DFT-PBEsol predicts that La3CeCu2O8 (space group Amm2) (remark: doubtful) has an average DOS within approximately ±0.4 eV of the Fermi level of 0.652 states/eV per atom. DFT (r2SCAN) predicts that Ga₂Al₅GeSb₈ (space group C2, no. 5) (middle pair) has an energy change ΔE on forming the pair from isolated defects of -0.007 eV. BEEF-vdW predicts that an Al-for-Cu substitution in copper bismuth oxide (Bi₂CuO₄) (space group I4/mmm, no. 139) (1 of 5 replaced) has an average DOS within approximately ±0.4 eV of the Fermi level of 0.099 states/eV per atom. r2SCAN+rVV10 gives a (1 0 1)-oriented surface of Zr-Co-Pd compound Zr₄CoPd (space group P4/mcc, no. 124) (6.2 Å thick film) a work function of 3.7 eV. PET-OMat-S (machine-learned potential) predicts that Ag4TeSe5 (space group I4/m) has a lowest optical-branch frequency at the BZ center (negative for an imaginary mode) of 51.36 cm⁻¹. DFT-PBEsol predicts that Li substituting for Ga in MnGaGe (space group P4/nmm) (1 in 8) has a substitution energy of -0.2 eV. hybrid DFT (HSE06) predicts that a (0 1 0)-oriented surface of magnesium cadmium telluride (MgCd₅Te₆) (space group Cm, no. 8) (13.7 Å thick film) has a nearest-neighbor distance averaged over all atoms of 2.795 angstrom, a z_max − z_min of the slab's atomic positions of 12.02 angstrom and a minimum interatomic distance of 2.771 angstrom. hybrid DFT (HSE06) predicts that a Ba-for-Ra substitution in Ra₂LuSbO₆ (space group Fm-3m, no. 225) (with 25% barium) has a theoretical widest band gap in the vicinity of the Fermi level of 5.206 eV and a theoretical HOMO-LUMO energy gap ΔEHL of 5.206 eV. DFT-PBEsol predicts that the (11-20) surface of YAlCO (space group R-3m) (6.9 Å film) has an IP of 3.5 eV. DFT (LDA) predicts that an O-for-F substitution in K₃H₂F (space group I4/mmm, no. 139) (1 of 9 replaced) (remark: doubtful: it includes the strain energy of another functional's geometry) has a substitution energy of 4.3 eV. r2SCAN+rVV10 predicts that a Ti-for-Bi substitution in sodium tantalum bismuth oxide (Na₂TaBiO₆) (space group R3, no. 146) (1 of 4 replaced) has a theoretical widest band gap in the vicinity of the Fermi level of 1.415 eV and a theoretical HOMO-LUMO energy gap ΔEHL of 0.000 eV. rev-vdW-DF2 predicts that the (100) surface of Mg3PdCu (space group Cmcm) (4.5 Å film) (remark: doubtful: it includes the strain energy of another functional's geometry) has an E_surf of 1.0 J m-2. DFT (r2SCAN) predicts that Mg₂Zn₃S₂O₃ (space group P1, no. 1) has a hole effective mass (harmonic mean over directions) of 0.800 m_e, a GH of 35.77 GPa, an isotropic Young's modulus in the Voigt–Reuss–Hill (VRH) scheme of 96.27 GPa, an energy of mixing ΔE_mix (reference states: Mg₂Zn₃O₅ and Mg₂Zn₃S₅, both in space group C2) of 62.17 meV/atom, a Poisson's ratio νH in the Hill approximation of 0.346 and a longitudinal acoustic velocity (polycrystalline average) of 6.153 km/s. M08-HX gives an As-for-Se substitution (site 1 of 4) in In₃Se₂S (space group P3m1, no. 156) (1 of 12 replaced) a total spin moment ms of the cell of 1 μ_B and a largest single-site spin moment (m_max) of 0.320 μ_B. r2SCAN+rVV10 predicts that a Se-for-O substitution (site 3 of 5) in monoclinic scandium oxide (1 of 27 replaced) has a substitution energy of 5.8 eV. DFT-PBEsol gives Sn₄AsSeS₂ (space group P2/m, no. 10) an average DOS within approximately ±0.4 eV of the Fermi level of 0.378 states/eV per atom.